Relaxed structures from a DFT study of Cd on Al's site at the Al core of the 30° Shockley partial in AlP (F-43m)

They can include metastable forms and reference structures, such as a clean host or a free molecule. Learned potentials proposed many of the starting structures, and made any amorphous part.

The defect in the dipole's cell (Al287CdP288, charge -1), relaxed in r2SCAN:
576
Lattice="20.7067 -18.9869 0.9243 19.6401 18.9869 -0.847 0 0 15.4947" pbc="T T T"
P 12.068 9.074 -0.364
Al 14.32 9.854 -0.25
Al 27.751 9.916 -0.299
P 16.6 5.917 -0.201
P 23.329 5.922 -0.164
Al 18.838 6.704 -0.166
Al 25.554 6.724 -0.218
P 18.821 9.076 -0.183
P 25.53 9.091 -0.223
Al 21.06 9.87 -0.175
P 14.346 12.232 -0.229
Al 16.596 13.023 -0.155
Al 23.31 13.042 -0.169
P 21.165 2.758 -0.085
Al 16.651 3.543 -0.133
Al 23.388 3.553 -0.106
P 21.071 12.241 -0.144
P 16.657 15.398 -0.072
P 23.354 15.412 -0.095
Al 14.546 0.388 0.029
Al 21.287 0.389 0.033
Al 18.913 16.202 -0.045
P 12.329 -0.399 0.089
Al 25.948 -2.774 0.229
Al 12.473 -2.758 0.254
P 28.298 -6.715 0.372
P 30.573 -3.475 0.379
Al 10.313 -5.88 0.452
Al 30.542 -5.88 0.463
P 10.255 -3.514 0.457
P 8.101 -6.717 0.58
Al 5.957 -2.767 0.696
Al 32.879 -2.795 0.75
P 6.133 -0.398 0.834
Al 3.924 0.399 0.913
P 39.792 -0.41 1.033
P 33.271 -0.487 1.054
Al 37.587 0.395 1.077
P 4.102 2.774 1.154
Al 6.378 3.539 1.224
P 6.423 5.921 1.319
Cd 31.122 0.602 1.439
Al 33.354 3.671 1.38
P 33.382 6.02 1.437
Al 8.687 6.669 1.491
P 10.999 2.697 1.606
P 31.127 3.056 1.588
P 13.21 5.9 1.646
Al 28.886 6.782 1.603
P 28.872 9.136 1.619
Al 10.941 9.88 1.552
Al 13.239 3.516 1.72
P 26.677 5.941 1.714
Al 15.455 6.691 1.723
P 15.45 9.069 1.699
Al 24.409 9.875 1.722
P 17.799 2.759 1.821
P 24.51 2.758 1.838
Al 20.028 3.547 1.838
Al 26.717 3.574 1.761
P 19.969 5.917 1.777
Al 22.201 6.709 1.77
P 22.177 9.078 1.758
Al 17.694 9.859 1.751
P 17.715 12.234 1.781
P 24.408 12.24 1.757
Al 19.959 13.031 1.801
P 20.014 15.403 1.88
Al 22.262 16.214 1.862
P 28.981 -0.455 1.992
P 15.714 -0.4 1.968
P 22.432 -0.407 1.977
Al 17.928 0.39 1.952
Al 24.649 0.39 1.959
P 18.093 -16.216 2.111
Al 20.332 -15.419 2.081
P 20.333 -3.558 2.098
Al 15.828 -2.765 2.107
Al 22.563 -2.776 2.109
Al 11.194 0.344 2.056
P 20.394 -13.045 2.16
Al 22.639 -12.259 2.172
Al 15.966 -12.208 2.209
P 22.655 -9.885 2.199
P 15.956 -9.849 2.237
Al 18.186 -9.072 2.196
Al 24.902 -9.111 2.243
P 18.159 -6.707 2.178
P 24.888 -6.736 2.217
Al 13.667 -5.922 2.245
Al 20.39 -5.926 2.166
P 13.613 -3.561 2.183
P 27.089 -3.587 2.201
Al 29.326 -2.77 2.25
Al 11.464 -9.066 2.349
Al 27.131 -5.956 2.286
P 29.409 -9.921 2.379
P 11.44 -6.706 2.362
P 31.666 -6.71 2.429
Al 6.996 -5.94 2.54
Al 9.225 -2.743 2.506
Al 33.929 -5.966 2.629
P 7.012 -3.589 2.617
P 33.98 -3.591 2.712
Al 36.249 -2.792 2.795
P 2.78 -0.397 2.843
Al 7.229 0.39 2.832
Al 0.567 0.399 2.901
P 36.457 -0.418 3.004
Al 34.268 0.415 3.011
P 9.309 -0.503 3.086
P 7.492 2.755 3.176
P 34.404 2.782 3.286
Al 32.244 6.768 3.388
Al 9.792 3.437 3.477
Al 29.984 3.697 3.52
P 9.811 5.847 3.46
P 29.996 6.039 3.543
P 12.066 9.067 3.511
Al 12.055 6.671 3.56
P 25.526 9.086 3.649
Al 14.316 9.851 3.626
Al 27.75 9.898 3.572
P 14.418 2.742 3.687
P 27.824 2.786 3.71
Al 16.651 3.54 3.74
P 16.598 5.912 3.673
P 23.326 5.921 3.706
Al 18.837 6.7 3.708
Al 25.549 6.723 3.653
P 18.82 9.072 3.69
Al 21.058 9.865 3.698
P 14.343 12.233 3.651
P 21.067 12.236 3.73
Al 16.594 13.021 3.719
Al 23.304 13.036 3.707
P 21.163 2.755 3.784
Al 23.381 3.553 3.764
P 16.65 15.397 3.803
P 23.342 15.406 3.786
Al 18.905 16.202 3.827
P 19.081 -0.404 3.893
P 25.736 -0.414 3.941
Al 14.622 0.375 3.922
Al 21.293 0.387 3.892
Al 27.922 0.421 3.871
P 21.435 -16.212 4.011
Al 23.691 -15.424 4.023
P 16.975 -3.562 4.041
Al 19.195 -2.77 4.021
P 12.433 -0.425 3.996
Al 16.996 -15.411 4.06
P 17.048 -13.038 4.134
P 23.754 -13.047 4.109
Al 19.284 -12.249 4.103
P 19.295 -9.877 4.131
Al 21.534 -9.093 4.132
P 21.515 -6.721 4.112
Al 17.029 -5.927 4.112
Al 23.755 -5.943 4.14
P 23.701 -3.57 4.068
Al 12.516 -2.784 4.143
Al 25.938 -2.783 4.104
Al 26.009 -12.272 4.176
P 26.033 -9.89 4.195
Al 14.827 -9.079 4.182
P 14.803 -6.719 4.166
P 28.29 -6.719 4.249
P 12.596 -9.867 4.259
Al 28.285 -9.111 4.296
Al 10.348 -5.973 4.349
Al 30.536 -5.9 4.339
P 30.547 -3.495 4.251
P 10.327 -3.631 4.392
P 8.107 -6.738 4.455
Al 5.938 -2.768 4.578
Al 32.827 -2.789 4.628
P 6.063 -0.396 4.752
Al 3.871 0.404 4.818
P 33.068 -0.4 4.93
P 39.764 -0.407 4.896
Al 37.555 0.401 4.954
P 4.09 2.777 5.04
Al 6.365 3.543 5.107
P 6.418 5.922 5.203
Al 33.359 3.631 5.253
P 33.354 5.982 5.311
Al 31.081 0.646 5.417
Al 8.684 6.667 5.365
Al 10.941 9.879 5.426
P 10.976 2.652 5.476
P 31.109 2.935 5.457
P 13.2 5.877 5.518
Al 28.87 6.785 5.488
P 28.869 9.13 5.496
Al 13.23 3.486 5.589
Al 26.697 3.578 5.64
P 26.664 5.941 5.589
Al 15.448 6.679 5.595
Al 22.202 6.705 5.644
P 15.445 9.058 5.571
P 22.174 9.072 5.632
Al 17.69 9.852 5.624
Al 24.405 9.863 5.597
P 24.399 12.225 5.631
P 17.811 2.758 5.692
P 24.493 2.759 5.711
Al 20.037 3.547 5.712
P 19.972 5.916 5.65
P 17.711 12.227 5.653
Al 19.953 13.024 5.674
Al 22.241 16.21 5.736
P 15.793 -0.412 5.842
P 29.088 -0.401 5.846
Al 17.985 0.393 5.829
Al 24.599 0.391 5.845
P 20.001 15.397 5.751
P 22.397 -0.414 5.854
Al 11.168 0.292 5.895
P 18.08 -16.213 5.988
Al 20.324 -15.416 5.957
P 20.39 -13.042 6.035
Al 22.636 -12.255 6.047
Al 20.383 -5.933 6.041
P 20.325 -3.564 5.972
Al 15.867 -2.778 5.982
Al 22.554 -2.78 5.985
Al 15.948 -12.23 6.083
P 15.943 -9.868 6.112
P 22.656 -9.88 6.074
Al 18.176 -9.084 6.07
Al 24.904 -9.103 6.123
P 18.152 -6.717 6.052
P 24.895 -6.724 6.094
Al 13.693 -5.953 6.119
P 13.664 -3.594 6.054
P 27.104 -3.554 6.08
Al 29.354 -2.771 6.143
Al 11.482 -9.133 6.223
P 11.486 -6.795 6.233
Al 27.141 -5.938 6.164
P 29.409 -9.923 6.255
P 31.665 -6.711 6.305
Al 6.988 -5.974 6.41
Al 9.22 -2.905 6.381
Al 33.921 -5.942 6.497
P 6.983 -3.621 6.493
P 33.957 -3.553 6.583
Al 36.235 -2.786 6.665
P 2.725 -0.401 6.723
Al 0.528 0.404 6.768
Al 7.097 0.387 6.757
P 36.381 -0.406 6.859
Al 34.177 0.428 6.965
P 9.198 -0.606 7.064
P 7.498 2.735 7.053
P 34.382 2.791 7.183
P 9.812 5.843 7.331
Al 32.242 6.744 7.28
Al 9.807 3.437 7.352
Al 29.972 3.665 7.43
P 29.995 6.011 7.4
Al 12.057 6.671 7.43
P 12.065 9.066 7.383
Al 27.745 9.886 7.449
P 16.602 5.913 7.544
Al 25.547 6.715 7.538
P 25.523 9.078 7.526
Al 14.315 9.854 7.493
P 14.34 12.237 7.511
P 14.431 2.744 7.553
P 27.804 2.784 7.575
Al 16.663 3.542 7.608
Al 23.386 3.551 7.65
P 23.324 5.918 7.585
Al 18.84 6.7 7.58
P 18.819 9.071 7.563
Al 21.057 9.862 7.572
P 21.062 12.232 7.603
Al 16.592 13.021 7.587
Al 23.298 13.028 7.579
Al 27.919 0.426 7.744
P 21.167 2.755 7.664
P 16.645 15.396 7.665
P 23.322 15.395 7.655
Al 18.897 16.202 7.696
P 12.504 -0.449 7.771
P 19.089 -0.405 7.79
P 25.729 -0.41 7.784
Al 14.672 0.381 7.751
Al 21.297 0.387 7.787
P 21.424 -16.209 7.886
Al 16.981 -15.41 7.939
Al 23.68 -15.416 7.903
P 16.986 -3.567 7.929
P 23.698 -3.568 7.942
Al 19.203 -2.772 7.903
P 17.037 -13.038 8.012
P 23.749 -13.041 7.985
Al 19.275 -12.248 7.978
P 19.289 -9.876 8.006
Al 21.529 -9.092 8.007
P 21.512 -6.72 7.987
Al 17.033 -5.933 7.994
Al 23.753 -5.94 8.016
Al 12.554 -2.814 7.992
Al 25.934 -2.775 7.986
Al 26.009 -12.278 8.061
P 26.033 -9.893 8.073
Al 14.826 -9.092 8.063
P 14.811 -6.731 8.053
P 28.292 -6.716 8.124
P 30.557 -3.491 8.135
P 12.6 -9.892 8.152
Al 28.285 -9.11 8.17
Al 10.371 -6.076 8.191
Al 30.538 -5.894 8.215
P 10.4 -3.76 8.197
P 8.106 -6.752 8.327
Al 5.908 -2.774 8.451
Al 32.83 -2.729 8.525
P 5.965 -0.404 8.656
Al 3.801 0.416 8.694
P 39.741 -0.407 8.756
Al 37.537 0.4 8.802
P 32.973 -0.357 8.861
P 4.087 2.779 8.913
Al 6.381 3.51 8.999
P 6.424 5.898 9.082
Al 33.309 3.625 9.158
P 33.352 5.981 9.205
Al 8.685 6.662 9.241
P 11.034 2.697 9.342
P 31.08 2.924 9.326
Al 10.941 9.88 9.299
P 9.268 -0.612 9.367
P 13.217 5.906 9.389
Al 28.879 6.771 9.358
P 15.451 9.07 9.439
P 28.872 9.121 9.367
Al 13.268 3.527 9.458
Al 26.722 3.563 9.541
P 19.971 5.917 9.525
P 26.672 5.931 9.467
Al 15.462 6.694 9.466
Al 22.202 6.708 9.521
P 22.176 9.076 9.507
Al 17.694 9.858 9.496
Al 24.408 9.87 9.472
P 17.709 12.232 9.524
P 24.407 12.234 9.501
Al 19.951 13.026 9.546
P 17.808 2.76 9.567
P 24.509 2.757 9.593
Al 20.035 3.548 9.588
P 19.994 15.397 9.621
Al 22.233 16.207 9.608
P 15.76 -0.405 9.724
P 22.422 -0.409 9.739
P 28.999 -0.424 9.653
Al 11.383 0.353 9.67
Al 17.962 0.393 9.711
Al 24.636 0.389 9.727
Al 20.314 -15.413 9.829
P 18.073 -16.215 9.857
P 20.384 -13.04 9.907
Al 22.63 -12.253 9.922
P 22.652 -9.879 9.947
Al 18.175 -9.083 9.949
P 18.154 -6.715 9.935
Al 20.386 -5.931 9.92
P 13.659 -3.586 9.937
P 20.33 -3.561 9.856
Al 15.863 -2.772 9.859
Al 22.56 -2.777 9.865
Al 31.054 0.65 9.93
Al 15.941 -12.231 9.967
P 15.943 -9.867 9.996
Al 24.901 -9.104 9.997
P 24.891 -6.728 9.967
Al 13.688 -5.949 9.995
Al 27.135 -5.942 10.038
P 27.091 -3.567 9.953
Al 29.328 -2.749 10.001
P 29.409 -9.925 10.127
Al 11.482 -9.131 10.111
P 11.483 -6.79 10.126
Al 9.258 -2.901 10.073
P 31.668 -6.709 10.178
Al 6.996 -5.953 10.279
P 7.011 -3.596 10.345
Al 33.928 -5.947 10.364
P 33.981 -3.567 10.44
Al 36.253 -2.786 10.537
Al 7.31 0.312 10.54
P 2.686 -0.405 10.594
Al 0.502 0.409 10.636
P 36.45 -0.415 10.727
Al 34.238 0.372 10.801
P 7.559 2.681 10.92
P 34.387 2.757 11.049
Al 9.839 3.439 11.229
P 9.822 5.846 11.201
Al 32.239 6.769 11.164
Al 30.031 3.693 11.31
P 29.995 6.04 11.285
Al 12.064 6.679 11.304
P 12.068 9.072 11.256
Al 27.75 9.902 11.314
P 14.428 2.756 11.431
P 16.603 5.918 11.419
Al 25.552 6.72 11.408
P 18.821 9.076 11.437
P 25.528 9.085 11.398
Al 14.32 9.854 11.365
Al 21.059 9.868 11.446
P 14.346 12.232 11.381
Al 23.303 13.038 11.449
P 21.165 2.757 11.538
P 27.86 2.763 11.461
Al 16.661 3.546 11.485
Al 23.387 3.551 11.522
P 23.327 5.92 11.458
Al 18.841 6.704 11.455
P 21.066 12.238 11.475
Al 16.595 13.022 11.464
P 16.654 15.396 11.544
P 23.339 15.405 11.517
Al 14.609 0.389 11.631
Al 27.971 0.379 11.633
Al 18.906 16.203 11.574
P 12.415 -0.42 11.674
P 19.074 -0.401 11.668
P 25.754 -0.408 11.683
Al 21.291 0.389 11.66
P 21.421 -16.206 11.753
Al 16.972 -15.417 11.811
Al 23.679 -15.414 11.775
P 16.974 -3.556 11.811
P 23.704 -3.567 11.82
Al 19.195 -2.768 11.781
P 17.04 -13.043 11.886
P 23.75 -13.039 11.856
Al 26.011 -12.278 11.93
Al 19.276 -12.25 11.854
P 19.292 -9.877 11.882
P 26.037 -9.892 11.942
Al 14.825 -9.076 11.943
Al 21.531 -9.091 11.882
P 14.802 -6.713 11.937
P 21.516 -6.719 11.863
Al 17.028 -5.923 11.872
Al 23.756 -5.938 11.891
Al 12.519 -2.785 11.855
Al 25.94 -2.772 11.863
P 12.597 -9.865 12.045
Al 28.289 -9.105 12.042
P 28.299 -6.71 11.995
Al 10.349 -5.974 12.048
P 10.335 -3.631 12.03
P 30.573 -3.467 11.992
Al 30.544 -5.876 12.083
P 8.109 -6.733 12.194
Al 5.933 -2.757 12.315
Al 32.871 -2.762 12.384
P 6.02 -0.388 12.431
Al 3.837 0.407 12.517
Al 31.133 0.653 12.54
P 39.775 -0.409 12.647
Al 37.577 0.4 12.68
P 33.204 -0.432 12.769
P 4.1 2.774 12.772
Al 6.399 3.496 12.849
P 6.43 5.891 12.939
Al 33.343 3.631 13.016
P 33.366 5.989 13.073
Al 8.688 6.662 13.109
P 11.028 2.71 13.226
P 31.134 2.912 13.223
Al 28.876 6.803 13.228
P 28.868 9.153 13.242
Al 10.941 9.883 13.171
P 9.12 -0.531 13.312
Al 13.258 3.531 13.338
P 13.218 5.911 13.265
P 26.676 5.936 13.337
Al 15.462 6.698 13.342
P 15.452 9.074 13.316
Al 24.409 9.873 13.343
P 17.801 2.761 13.444
Al 26.732 3.563 13.388
P 19.971 5.917 13.4
Al 22.203 6.708 13.394
P 22.177 9.077 13.38
Al 17.697 9.863 13.371
P 17.715 12.237 13.401
P 24.405 12.237 13.373
Al 19.959 13.033 13.421
P 24.514 2.76 13.462
Al 20.031 3.547 13.462
P 20.013 15.405 13.498
Al 22.26 16.213 13.48
P 15.71 -0.394 13.606
P 22.415 -0.408 13.61
P 29.204 -0.349 13.577
Al 11.22 0.346 13.578
Al 17.929 0.393 13.585
Al 24.627 0.391 13.594
P 18.082 -16.212 13.727
Al 20.321 -15.413 13.702
P 20.328 -3.56 13.728
Al 15.833 -2.761 13.735
Al 22.558 -2.776 13.736
P 20.393 -13.04 13.78
Al 22.637 -12.251 13.795
Al 15.951 -12.223 13.838
P 22.661 -9.876 13.82
Al 18.179 -9.078 13.822
P 18.154 -6.711 13.807
P 24.905 -6.717 13.838
Al 20.386 -5.928 13.792
P 13.617 -3.552 13.816
P 27.128 -3.542 13.823
P 15.948 -9.86 13.868
Al 24.908 -9.096 13.867
Al 13.668 -5.915 13.872
Al 27.151 -5.923 13.909
Al 29.374 -2.705 13.871
P 29.41 -9.926 13.997
Al 11.464 -9.062 13.986
P 11.443 -6.703 14.005
P 31.666 -6.707 14.049
Al 9.204 -2.753 13.951
Al 6.992 -5.947 14.149
Al 33.933 -5.968 14.238
P 7.003 -3.599 14.214
P 33.994 -3.601 14.313
Al 36.257 -2.786 14.414
Al 7.269 0.363 14.374
P 2.763 -0.398 14.47
Al 0.557 0.401 14.521
P 36.507 -0.418 14.608
Al 34.322 0.412 14.678
P 7.531 2.722 14.803
P 34.414 2.786 14.924
Al 32.242 6.782 15.02
Al 9.819 3.451 15.098
P 9.818 5.856 15.078
P 29.999 6.04 15.137
Al 30.012 3.691 15.155
Al 12.062 6.68 15.18
P 14.416 2.756 15.309
P 27.844 2.78 15.331
P 19.069 -0.4 15.531
P 25.777 -0.405 15.529
Al 27.99 0.41 15.479
P 21.434 -16.21 15.625
Al 23.692 -15.422 15.639
Al 19.189 -2.767 15.649
Al 16.997 -15.408 15.686
P 23.756 -13.046 15.728
Al 19.288 -12.245 15.725
P 21.52 -6.717 15.733
Al 17.024 -5.92 15.739
P 16.965 -3.554 15.675
P 23.71 -3.564 15.687
P 17.055 -13.035 15.757
Al 26.015 -12.278 15.789
P 19.299 -9.874 15.753
P 26.037 -9.893 15.81
Al 14.824 -9.067 15.809
Al 21.537 -9.089 15.754
P 14.796 -6.705 15.799
Al 23.76 -5.937 15.76
P 12.592 -9.847 15.898
Al 28.289 -9.108 15.912
